Crystal	System	Method	Remark	Quadrupole coupling C_Q of ¹⁷O [MHz]
low-density amorphous InGaZnO4 (5.53 g/cm³)	O atom (bonded to 2 Ga and 1 Zn; 3.50 Å from the defect) at an O vacancy (charge +2; the missing O was bonded to 3 In and 1 Ga; nearest metals Ga at 2.1 Å, In at 2.3 Å, In at 2.6 Å, In at 2.6 Å and Ga at 3.3 Å)	HSE06 on r2SCAN geometries	such values missed their lab check; a learned potential made the glass; includes a lasting rearrangement of the glass	6.47